DFT results

a shorted capacitor of tetragonal (P4mm) PbZr0.5Ti0.5O3 (001) between Ir(001) electrodes, 16 cation planes thick, ending in (Zr,Ti)O2 below and PbO above, ordered alloy, fcc Ir strained to fit the film, abrupt single-domain model, polarized away from the top interface by PBEsol on r2SCAN+rVV10 geometries (remark: the same calculation in HSE06 missed its lab check; a band edge is near the Fermi level in r2SCAN+rVV10, so carriers may spill into the film) → electron barrier (interface that the polarization points away from) 1.25 eV, electron barrier (interface that the polarization points toward) 0.09 eV, hole barrier (interface that the polarization points away from) 1.15 eV, hole barrier (interface that the polarization points toward) 2.31 eV
tetragonal BaTiO3(001) film (space group P4mm) between two short-circuited VO2-terminated SrVO3(001) electrodes, 17-cation-layer film, BaO termination, SrVO3 (cubic perovskite) strained to the film lattice, abrupt monodomain model by self-consistent HSE06 on r2SCAN+rVV10 geometries (remark: the same calculation in HSE06 missed its lab check; carriers spilled into the film in r2SCAN+rVV10, so barriers and fields reflect a pinned band edge, not the interface; a hybrid is unreliable in the metal) → electron barrier (interface that the polarization points away from) 0.72 eV, electron barrier (interface that the polarization points toward) 0.04 eV, hole barrier (interface that the polarization points away from) 2.60 eV, hole barrier (interface that the polarization points toward) 3.28 eV
metal-ferroelectric-metal stack of (111)-oriented Pca2_1 Hf0.5Zr0.5O2 and Pt(111) electrodes at zero bias, 6 cation planes thick, ordered alloy, fcc Pt strained to fit the film, abrupt single-domain model, polarization counted from cubic fluorite, with Nb in place of all the outermost cations and 1/2 O added for each outermost cation at its top interface, polarized toward the top interface by RPBE on r2SCAN+rVV10 geometries (remark: the same calculation in HSE06 missed its lab check; an electrode reconstructed; rough, as the potential in the film isn't linear; the film became distorted at an interface) → electron barrier (interface that the polarization points away from) 2.23 eV, electron barrier (interface that the polarization points toward) 1.76 eV, hole barrier (interface that the polarization points away from) 1.95 eV, hole barrier (interface that the polarization points toward) 2.42 eV
wurtzite GaN (0001) film sandwiched between short-circuited IrO2-terminated SrIrO3(001) electrodes, 8 cation planes, cubic perovskite SrIrO3 adopting the film's in-plane lattice, monodomain film by r2SCAN+rVV10 (remark: the same calculation in HSE06 missed its lab check; an electrode reconstructed; an interface reacted; sensitive to spin; in GaN, electron barriers came out too high and hole barriers too low) → electron barrier (interface that the polarization points away from) 1.28 eV, electron barrier (interface that the polarization points toward) 1.10 eV, hole barrier (interface that the polarization points away from) 1.04 eV, hole barrier (interface that the polarization points toward) 1.22 eV
TiN(111)/t-HfO2(100)/TiN(111) capacitor (P42/nmc film, N-terminated electrodes) under short-circuit boundary conditions, thickness 8 cation planes, lattice fixed to that of the polar phase, pseudocubic notation, in-plane fourfold axis along the long axis of the polar phase, rocksalt TiN electrodes matched to the film, abrupt single-domain by PBEsol on r2SCAN+rVV10 geometries (remark: the same calculation in HSE06 missed its lab check; an electrode reconstructed) → electron barrier (mean of both interfaces) 1.65 eV, hole barrier (mean of both interfaces) 2.83 eV
a shorted capacitor of polar (Pca21) Hf0.5Zr0.5O2 (001) between Mo(110) electrodes, 8 cation planes thick, ordered alloy, bcc Mo strained to fit the film, abrupt single-domain model, polarization counted from cubic fluorite, with Mo in place of all the outermost cations and 1 O added for each outermost cation at its top interface, polarized toward the top interface by spin-polarized r2SCAN+rVV10 on geometries relaxed without spin (remark: the same calculation in HSE06 missed its lab check) → electron barrier (interface that the polarization points away from) 1.65 eV, electron barrier (interface that the polarization points toward) 2.37 eV, hole barrier (interface that the polarization points away from) 2.97 eV, hole barrier (interface that the polarization points toward) 2.26 eV
shorted MIM structure with VN(001) plates and a (001)-oriented P4mm PbZr0.5Ti0.5O3 insulator, 17 cation planes thick, ending in PbO, ordered alloy, rock-salt VN strained to fit the film, abrupt single-domain model by RPBE on r2SCAN+rVV10 geometries (remark: the same calculation in HSE06 missed its lab check; carriers spilled into the film in r2SCAN+rVV10, so barriers and fields reflect a pinned band edge, not the interface) → electron barrier (interface that the polarization points away from) -0.13 eV, electron barrier (interface that the polarization points toward) 0.43 eV, hole barrier (interface that the polarization points away from) 2.61 eV, hole barrier (interface that the polarization points toward) 2.05 eV
a shorted capacitor of polar (Pca21) Hf0.5Zr0.5O2 (001) between O-ended RuO2(100) electrodes, 8 cation planes thick, ordered alloy, rutile RuO2 strained to fit the film, abrupt single-domain model, polarization counted from cubic fluorite, with 1/2 H added for each outermost cation at its top interface, polarized toward the top interface by r2SCAN+rVV10 (remark: the same calculation in HSE06 missed its lab check; an electrode reconstructed; sensitive to spin) → electron barrier (interface that the polarization points away from) 3.61 eV, electron barrier (interface that the polarization points toward) 2.24 eV, hole barrier (interface that the polarization points away from) 0.99 eV, hole barrier (interface that the polarization points toward) 2.36 eV
shorted metal-ferroelectric-metal structure of Pca2_1 Hf0.5Zr0.5O2(111) with Ru(0001) as top and bottom electrodes, 6 cation planes thick, ordered alloy, hcp Ru strained to fit the film, abrupt single-domain model, polarization counted from cubic fluorite, with Mo in place of all the outermost cations and 1 O added for each outermost cation at its top interface, polarized toward the top interface by PBEsol on r2SCAN+rVV10 geometries (remark: the same calculation in HSE06 missed its lab check; rough, as the potential in the film isn't linear; the film became distorted at an interface) → electron barrier (interface that the polarization points away from) 1.72 eV, electron barrier (interface that the polarization points toward) 2.00 eV, hole barrier (interface that the polarization points away from) 2.39 eV, hole barrier (interface that the polarization points toward) 2.11 eV
capacitor at V = 0 (film: wurtzite Al0.67Sc0.33N (0001), both electrodes: TiN (111) with Ti termination), 8 cation planes thick, ordered alloy with zigzag chains of the rarer cation, rock-salt TiN strained to fit the film, abrupt single-domain model, with Sc in place of all the outermost cations at its top interface, polarized away from the top interface by TASK on r2SCAN+rVV10 geometries (remark: the same calculation in HSE06 missed its lab check; the electrode is strained by up to 5.6%; carriers spilled into the film in r2SCAN+rVV10, so barriers and fields reflect a pinned band edge, not the interface) → electron barrier (interface that the polarization points away from) -0.62 eV, electron barrier (interface that the polarization points toward) 2.18 eV, hole barrier (interface that the polarization points away from) 4.82 eV, hole barrier (interface that the polarization points toward) 2.01 eV
shorted metal-ferroelectric-metal structure of Pca2_1 Hf0.5Zr0.5O2(001) with W(110) as top and bottom electrodes, 8 cation planes thick, ordered alloy, bcc W strained to fit the film, abrupt single-domain model, polarization relative to cubic fluorite, Ti replacing the metal in the top electrode's first plane, P pointing away from the top interface by LDA on r2SCAN+rVV10 geometries (remark: the same calculation in HSE06 missed its lab check) → electron barrier (interface that the polarization points away from) 0.91 eV, electron barrier (interface that the polarization points toward) 1.71 eV, hole barrier (interface that the polarization points away from) 3.10 eV, hole barrier (interface that the polarization points toward) 2.30 eV
shorted capacitor of polar (Pca21) Hf0.5Zr0.5O2 (001) on Ti-ended TiN(111) and under Nb-ended NbN(111), 8 cation planes thick, ordered alloy, rock-salt TiN and rock-salt NbN strained to fit the film, abrupt single-domain model, polarization counted from cubic fluorite, polarized toward the top interface by r2SCAN+rVV10 (remark: the same calculation in HSE06 missed its lab check; an electrode reconstructed; electrons in the film probably pin an interface's barrier) → electron barrier (interface that the polarization points away from) 0.86 eV, electron barrier (interface that the polarization points toward) 0.32 eV, hole barrier (interface that the polarization points away from) 3.73 eV, hole barrier (interface that the polarization points toward) 4.27 eV
tetragonal P4mm PbZr0.5Ti0.5O3(001) ferroelectric capacitor with Au(001) electrodes under short-circuit boundary conditions, 16 cation planes thick, ending in (Zr,Ti)O2 below and PbO above, ordered alloy, fcc Au strained to fit the film, abrupt single-domain model, polarized away from the top interface by PBEsol on r2SCAN+rVV10 geometries (remark: the same calculation in HSE06 missed its lab check; sensitive to the k-mesh) → electron barrier (interface that the polarization points away from) 2.07 eV, electron barrier (interface that the polarization points toward) 0.55 eV, hole barrier (interface that the polarization points away from) 0.34 eV, hole barrier (interface that the polarization points toward) 1.87 eV
a shorted capacitor of tetragonal (P42/nmc) ZrO2 (100) between O-ended RuO2(100) electrodes, 8 cation planes thick, clamped to the polar phase's lattice, pseudocubic indices, fourfold axis in the plane along the polar phase's long axis, rutile RuO2 strained to fit the film, single domain by PBEsol on r2SCAN+rVV10 geometries (remark: the same calculation in HSE06 missed its lab check; an electrode reconstructed; an interface reacted; sensitive to spin) → electron barrier (mean of both interfaces) 2.25 eV, hole barrier (mean of both interfaces) 1.76 eV
tetragonal KNbO3(001) film (space group P4mm) between two short-circuited LaO-terminated LaNiO3(001) electrodes, 17 cation planes thick, ending in NbO2, cubic perovskite LaNiO3 strained to fit the film, started as one domain, polarity named as it started by RPBE on r2SCAN+rVV10 geometries (remark: the same calculation in HSE06 missed its lab check; the film split into two opposed domains, so its polarization and field are only means; sensitive to the k-mesh; carriers spilled into the film in r2SCAN+rVV10, so barriers and fields reflect a pinned band edge, not the interface; rough, as the potential in the film isn't linear) → electron barrier (interface that the polarization points away from) -0.35 eV, electron barrier (interface that the polarization points toward) -0.39 eV, hole barrier (interface that the polarization points away from) 1.98 eV, hole barrier (interface that the polarization points toward) 2.02 eV
wurtzite Al0.67Sc0.33N(0001) film sandwiched between two Pt(111) electrodes under short-circuit boundary conditions, 8 cation planes thick, ordered alloy with zigzag chains of the rarer cation, fcc Pt strained to fit the film, single domain, with In in place of all the outermost cations at its top interface, polarized away from the top interface by r2SCAN+rVV10 (remark: the same calculation in HSE06 missed its lab check; an interface reacted) → electron barrier (interface that the polarization points away from) 2.52 eV, electron barrier (interface that the polarization points toward) 2.05 eV, hole barrier (interface that the polarization points away from) 0.65 eV, hole barrier (interface that the polarization points toward) 1.12 eV